the gas-phase dissociative electron attachment e⁻ + TeO2Br → TeO2⁻ + Br | r²SCAN-D4//ωB97X-D3(BJ) (remark: not checked against measurements) | minimum energy thermochemically required for the reaction at 0 K -1.19 eV
the gas-phase dissociative electron attachment e⁻ + Co(CO)(NO)(NCMe) → Co(NO)(NCMe)⁻ + CO, NCMe: acetonitrile | ωB97M-V//ωB97X-D3(BJ) (remark: not checked against measurements; spin-contaminated) | minimum energy thermochemically required for the reaction at 0 K 0.20 eV
the gas-phase ion-pair formation e⁻ + ScCl2(NHMe) → ScCl2⁻ + NHMe⁺ (rearranged) + e⁻ | B2GP-PLYP-D3(BJ)//ωB97X-D3(BJ) (remark: not checked against measurements) | minimum energy thermochemically required for the reaction at 0 K 8.62 eV
gas-phase dissociative electron attachment e⁻ + Te(OMe) → Te⁻ + OCH3 | r²SCAN-D4//ωB97X-D3(BJ) (remark: not checked against measurements) | minimum energy thermochemically required for the reaction at 0 K 0.09 eV
the gas-phase dissociative electron attachment e⁻ + SeO2(OH) → SeO(OH) + O⁻ | ωB97M-V//ωB97X-D3(BJ) (remark: not checked against measurements) | minimum energy thermochemically required for the reaction at 0 K 0.96 eV
electron-attachment-induced fragmentation of vapor-phase WSCl into WCl⁻ and neutral S | r²SCAN-D4//ωB97X-D3(BJ) (remark: not checked against measurements) | minimum energy thermochemically required for the reaction at 0 K 4.38 eV
the gas-phase dissociative electron attachment e⁻ + Fe(chd)(CO)2 → Fe(CO)2⁻ + chd, chd: 1,3-cyclohexadiene | B2GP-PLYP-D3(BJ)//ωB97X-D3(BJ) (remark: not checked against measurements; the double hybrid and the other functionals disagree; a ground state's spin is unsure) | minimum energy thermochemically required for the reaction at 0 K 2.35 eV
dissociative ionization of gas-phase IrF2Cl by electron impact to give IrF2⁺ + Cl + 2e⁻ | B2GP-PLYP-D3(BJ)//ωB97X-D3(BJ) (remark: not checked against measurements) | minimum energy thermochemically required for the reaction at 0 K 13.07 eV
reaction MgCl(NH2)(g) + e⁻ → Mg(NH2)⁺(g) + Cl⁻(g) + e⁻ | r²SCAN-D4//ωB97X-D3(BJ) (remark: not checked against measurements) | minimum energy thermochemically required for the reaction at 0 K 8.40 eV
Co(CO)3⁺ + SiCl3⁻ channel in the electron-impact ion-pair dissociation of gas-phase Co(SiCl3)(CO)3 | ωB97M-V//ωB97X-D3(BJ) (remark: not checked against measurements; far from the other functionals) | minimum energy thermochemically required for the reaction at 0 K 6.05 eV
reaction C3F6(g) + e⁻ → CF2CFCF2(g) + F⁻(g), parent molecule: hexafluoropropene | B2GP-PLYP-D3(BJ)//ωB97X-D3(BJ) (remark: not checked against measurements) | minimum energy thermochemically required for the reaction at 0 K 1.64 eV
gas-phase dissociative ionization e⁻ + Al(C5Me5)Me → Al(C5Me5)⁺ + CH3 + 2 e⁻ | PBE0-D3(BJ)//ωB97X-D3(BJ) (remark: not checked against measurements) | minimum energy thermochemically required for the reaction at 0 K 8.06 eV
the gas-phase dissociative ionization e⁻ + AlF3(py) → AlF3⁺ + pyridine + 2 e⁻, py: pyridine | r²SCAN-D4//ωB97X-D3(BJ) (remark: not checked against measurements) | minimum energy thermochemically required for the reaction at 0 K 15.65 eV
neutral loss of H2O on electron ionization of gaseous Ni(CO)3(OH2) (products: Ni(CO)3⁺ + H2O + 2 e⁻) | ωB97M-V//ωB97X-D3(BJ) (remark: not checked against measurements; far from the other functionals; the double hybrid and the other functionals disagree) | minimum energy thermochemically required for the reaction at 0 K 7.74 eV
gas-phase ion-pair formation e⁻ + MoCpH(CO)2 → MoCp(CO)2⁺ + H⁻ + e⁻ | PBE0-D3(BJ)//ωB97X-D3(BJ) (remark: not checked against measurements; a ground state's spin is unsure) | minimum energy thermochemically required for the reaction at 0 K 8.96 eV
gas-phase dissociative ionization e⁻ + GaHEt → GaH⁺ + C2H5 + 2 e⁻ | B2GP-PLYP-D3(BJ)//ωB97X-D3(BJ) (remark: not checked against measurements) | minimum energy thermochemically required for the reaction at 0 K 9.64 eV
electron-attachment-induced fragmentation of vapor-phase S(O)H2 into S(O)H⁻ and neutral H | CCSD(T)//ωB97X-D3(BJ) (remark: not checked against measurements) | minimum energy thermochemically required for the reaction at 0 K 1.14 eV
the gas-phase dissociative ionization e⁻ + BMe(NEtMe) → B(NEtMe)⁺ + CH3 + 2 e⁻ | PBE0-D3(BJ)//ωB97X-D3(BJ) (remark: not checked against measurements) | minimum energy thermochemically required for the reaction at 0 K 10.87 eV
gas-phase dissociative electron attachment e⁻ + Rh(dmae) → Rh⁻ + dmae, dmae: 2-dimethylaminoethoxo | r²SCAN-D4//ωB97X-D3(BJ) (remark: not checked against measurements; a ground state's spin is unsure; an atom's spin-orbit lowering may be too small) | minimum energy thermochemically required for the reaction at 0 K 2.06 eV
gas-phase dissociative ionization e⁻ + Ru(NMe2)3 → Ru(NMe2)2 + NMe2⁺ + 2 e⁻ | PBE0-D3(BJ)//ωB97X-D3(BJ) (remark: not checked against measurements; a ground state's spin is unsure; the ion is taken intact, though it has a lower isomer) | minimum energy thermochemically required for the reaction at 0 K 11.67 eV
gas-phase dissociative ionization e⁻ + ScCp → Sc + Cp⁺ + 2 e⁻ | PBE0-D3(BJ)//ωB97X-D3(BJ) (remark: not checked against measurements) | minimum energy thermochemically required for the reaction at 0 K 12.02 eV
the gas-phase dissociative electron attachment e⁻ + SiMe2F(NHSiMe3) → SiMe2(NHSiMe3) + F⁻ | B2GP-PLYP-D3(BJ)//ωB97X-D3(BJ) (remark: not checked against measurements) | minimum energy thermochemically required for the reaction at 0 K 3.53 eV
gas-phase dissociative electron attachment e⁻ + GaMe3(SMe2) → GaMe2(SMe2)⁻ (as loosely held pieces) + CH3 | r²SCAN-D4//ωB97X-D3(BJ) (remark: not checked against measurements) | minimum energy thermochemically required for the reaction at 0 K 2.42 eV
gas-phase dissociative electron attachment e⁻ + SiHMe → SiH⁻ + CH3 | r²SCAN-D4//ωB97X-D3(BJ) (remark: not checked against measurements) | minimum energy thermochemically required for the reaction at 0 K 1.44 eV
dissociative ionization of gas-phase SiHF2Cl by electron impact to give SiF2Cl⁺ + H + 2e⁻ | B2GP-PLYP-D3(BJ)//ωB97X-D3(BJ) (remark: not checked against measurements) | minimum energy thermochemically required for the reaction at 0 K 12.59 eV
the gas-phase ion-pair formation e⁻ + MoH(CO) → MoH⁻ + CO⁺ + e⁻ | B2GP-PLYP-D3(BJ)//ωB97X-D3(BJ) (remark: not checked against measurements; a ground state's spin is unsure; spin-contaminated) | minimum energy thermochemically required for the reaction at 0 K 14.54 eV
gas-phase dissociative ionization e⁻ + Ru(allyl)Br → Ru(allyl)⁺ + Br + 2 e⁻ | CCSD(T)//ωB97X-D3(BJ) (remark: not checked against measurements) | minimum energy thermochemically required for the reaction at 0 K 10.22 eV
reaction ZrH2Cl(g) + e⁻ → ZrHCl(g) + H⁻(g) | ωB97M-V//ωB97X-D3(BJ) (remark: not checked against measurements; a structure keeps a stray imaginary mode) | minimum energy thermochemically required for the reaction at 0 K 2.38 eV
reaction C4H2(g) + e⁻ → CHCCC(g) + H⁻(g), parent molecule: butadiyne | B2GP-PLYP-D3(BJ)//ωB97X-D3(BJ) (remark: not checked against measurements) | minimum energy thermochemically required for the reaction at 0 K 5.18 eV
the gas-phase dissociative electron attachment e⁻ + Y(OH)2 → Y(OH) + OH⁻ | CCSD(T)//ωB97X-D3(BJ) (remark: not checked against measurements) | minimum energy thermochemically required for the reaction at 0 K 3.08 eV
neutral loss of CF3 on electron ionization of gaseous PH2(CF3) (products: PH2⁺ + CF3 + 2 e⁻) | CCSD(T)//ωB97X-D3(BJ) (remark: not checked against measurements) | minimum energy thermochemically required for the reaction at 0 K 12.86 eV
gas-phase dissociative electron attachment e⁻ + Al(iPr)Cl2 → AlCl2⁻ + iPr | PBE0-D3(BJ)//ωB97X-D3(BJ) (remark: not checked against measurements) | minimum energy thermochemically required for the reaction at 0 K 0.71 eV